With HSE06 on r²SCAN geometries, we obtain for a Ga atom (bonded to 4 O; 3.38 Å from the defect) at interstitial H (charge -1; as a hydroxyl; nearest metals Ga at 2.3 Å, Zn at 2.5 Å, Ga at 2.8 Å, Zn at 2.8 Å and Ga at 2.9 Å) in amorphous In-Ga-Zn oxide (In:Ga:Zn = 1:3:2) (remark: such values missed their lab check; a learned potential made the glass; metals trap two of the electrons, and in HSE06 such forms are almost never as stable as charge +1) a NQCC C_Q for Ga-71 of 25.6 MHz.

With r²SCAN ΔSCF on r²SCAN+rVV10 geometries, we obtain for an I atom (in HfI3; bonded to Hf) of the adsorbed product of the step O-H* + HfI4 → O-HfI3* + HI on hydroxylated (1̄11) surface of monoclinic HfO₂ with 2.3 terminal and 2.3 bridging OH groups per nm² (coverage = 0.76/nm2) (remark: not checked against measurements; the product may have lower forms) an I 3d5/2 CLS vs. Hf-bonded I in gas-phase HfI₄ of -2.25 eV, a ΔBE_initial(I 3d5/2) vs. I bonded to Hf in HfI₄(g) of -1.45 eV and a final-state component ΔE_final of the I 3d5/2 shift from I bonded to Hf in HfI₄ gas of -0.80 eV.

Calculations on an isolated pair of neutral Zr and Lu atoms (lowest electronic state found, relative to the separate atoms) with scalar-relativistic PBE0 (remark: not checked against measurements) yield an interatomic potential at 0.35 Å of 9574.5 eV, an interatomic potential at 0.4 Å of 6556.2 eV, an interatomic potential at 0.45 Å of 4616.0 eV, an interatomic potential at 0.5 Å of 3279.6 eV, an interatomic potential at 0.6 Å of 1705.2 eV and an interatomic potential at 0.7 Å of 960.9 eV.

Calculations on the addition of one electron and one H⁺ to [Co(OH)₂(H₂O)₄]⁺ to give [Co(OH)(H₂O)₅]⁺ in aqueous solution with ωB97M-V/C-PCM//B3LYP-D4 with no outer waters (remark: the same calculation in ωB97M-V/SMD missed its lab check) yield a standard reduction potential E° versus the standard hydrogen electrode of 1.96 V.

With transition-state theory on RPBE, we obtain for Ru_1 on Ni(111) (remark: the same calculation in r2SCAN+rVV10 missed its lab check on barriers; only a scale, as the barrier is under 3 kT) a k_hop per path along the easiest direction (T = 25 °C) of 1.1e+11 s⁻¹, a k_hop per path along the easiest direction (T = 100 °C) of 2e+11 s⁻¹, a k_hop per path along the easiest direction (T = 250 °C) of 3.9e+11 s⁻¹ and a k_hop per path along the easiest direction (T = 400 °C) of 5.7e+11 s⁻¹.

With rev-vdW-DF2, we obtain for Co(Me-amd) adsorbed on Co/Si-terminated CoSi2(110) (Me-amd: N,N'-dimethylacetamidinate) (remark: this method missed its lab check) an E_form using solid Co and CH₄, NH₃ and H₂ gases as references of 1.97 eV.

Calculations on a surface Al atom (bonded to 3 O, and to N of the adsorbate; 0.3 Å above the adsorbate-free surface's top heavy atom; one of 3 alike) beside intact adsorbed Hf(NEtMe)4 on clean α-Al₂O₃(0001) surface (coverage = 0.73/nm2) with r²SCAN ΔSCF on r²SCAN+rVV10 geometries (remark: its lab check passed, but had no case like this; its calibration, in a metal, may not carry over) yield an EB(Al 2p3/2) (adsorbate-free surface E_vac = 0, calibrated to one experimental line) of 77.99 eV.

Calculations on a Zn atom (bonded to 4 O; 3.03 Å from the defect) at interstitial H (charge +1; as a hydroxyl; nearest metals Zn at 2.5 Å, Ga at 2.5 Å, Zn at 2.5 Å, Ga at 2.7 Å and Zn at 3.0 Å) in low-density amorphous structure of InGaZnO₄ at 5.53 grams per cubic centimetre with r2SCAN (remark: such values missed their lab check; a learned potential made the glass) yield a C_Q (e²qQ/h) of ⁶⁷Zn of 19.9 MHz and a ηQ of 0.27.

With r²SCAN+rVV10 on rescaled rev-vdW-DF2 geometries, we obtain for a single antimony atom substituted into the copper lattice 2.5 Å beneath the (110) face (remark: the same calculation in rev-vdW-DF2 missed its lab check on pure metals) a substitution energy of Sb for Cu (Sb referenced to gas-phase SbH₃ minus 3/2 H₂, Cu to solid Cu) of -0.56 eV and a segregation energy relative to the equivalent site 3.7 Å below the surface (negative if this site is favored) of 0.05 eV.

Calculations on the surface step cyclo[CH(SiI)CHCHCHCH]* → (Cp)* + SiI* on the Si-terminated C54-TiSi₂(111) surface with rev-vdW-DF2 (remark: this method missed its lab check) yield an intrinsic activation energy of the surface step, from the adsorbed reactant of 0.68 eV.

With transition-state theory on RPBE//r²SCAN+rVV10, we obtain for the reaction GeH3CH3(g) → GeH2CH3* + H* (dissociative adsorption) at the two atoms of one dimer (bare Si and bare Si) on bare Si(001)-2×1 surface (in-plane supercell area 2.36 nm²) (remark: r2SCAN+rVV10 missed its lab check on barriers) a lg(r/s⁻¹) per free surface site, gas → TS, 1 Torr, 400 °C of -0.4, a lg(r/s⁻¹) per free surface site, gas → TS, 1 Torr, 600 °C of 0.1, a lg(r/s⁻¹) per free surface site, gas → TS, 1 Torr, 800 °C of 0.5 and a lg(r/s⁻¹) per free surface site, gas → TS, 1 Torr, 1000 °C of 0.8.

With RPBE on r²SCAN geometries, we obtain for Sc_Ru at the (101̄2) CTB in ruthenium (Ru) [P6₃/mmc] (remark: not checked against measurements; the reference site may not be converged) a segregation energy at the smaller site in the fault plane (negative = bound) of 0.113 eV and a segregation energy at the lowest-energy site near the fault (negative = bound) of -0.807 eV.

Calculations on the reaction Si-H* + aniline → Si-NHPh* + H2 on SiO₂(101) (α-cristobalite, 4.9 Si-H/nm²) (surface cell area 1.63 nm², p = 10 Pa) with transition-state theory on rev-vdW-DF2//r²SCAN+rVV10 (remark: this method missed its lab check on sticking probabilities) yield an Arrhenius activation energy for reaction from the adsorbed state (250 °C) of 1.76 eV, a log10 of the rate constant from the adsorbed state in s⁻¹ at 250 °C of -5.0, a decadic logarithm of the reverse reaction rate constant, k in s⁻¹, at 250 °C of -11.9 and a lg of the reactive collision probability at the surface at 250 °C of -18.6.

With RPBE, we obtain for diffusion of the Ti self-interstitial along the metastable form of the coincidence interface of C54 TiSi2(001) with N-terminated wurtzite AlN(000-1) (4:9 surface cell match, 0.1° rotation, AlN strained by 2.5% and 1.9%, a < b < c setting) (remark: the same calculation in r2SCAN missed its lab check; an idealized interface; the defect's lowest form includes an antisite, and might come apart; a path might leave an antisite behind; not relaxed in its magnetic state; the clean interface may be only metastable) a migration energy barrier in the [110] direction of 2.31 eV, a migration barrier in the plane, perpendicular to [110] of 2.66 eV, a lowest-direction migration energy relative to bulk of 1.36 eV and a migration barrier in the easiest direction minus the bulk's, plus the segregation energy of -2.31 eV.

Calculations on the reaction MoO2Cl2 → MoO2Cl* + Cl* at a full inhibitor layer of 1,2,4-triazole (bound by triazole → C2H3N3*; 2.6 per nm²), less one molecule per cell, on clean Mo(110) surface (surface cell area 1.54 nm², p = 10 Pa) with transition-state theory on r²SCAN+rVV10 (remark: not checked against measurements; an upper limit; with estimated vibrations) yield a lg of the reactive collision probability at the surface at 400 °C of 0.0.

With PBEsol, we obtain for Hf₀.₅Zr₀.₅O₂ with the monoclinic P21/c structure, Sr acceptors on 6.25% of the cation sublattice, O-site vacancies (3.12%) providing charge compensation (in-plane lattice fixed to the polar phase's (001) plane at -2% biaxial strain, most stable orientation of this phase, one Hf₁₅Zr₁₅Sr₂O₆₂ special quasirandom structure) (remark: not checked against measurements) a mean static dielectric constant at fixed strain of 18.8, an out-of-plane static permittivity at fixed strain, long axis along the film normal and twofold axis in plane of 16.3, an average ion-clamped dielectric constant ε∞ of 5.06, a minimum principal value of the static relative permittivity tensor at fixed strain of 15.9, an intermediate principal clamped static permittivity ε^S of 19.7 and a maximum principal value of the clamped static dielectric tensor (constant strain) of 20.9.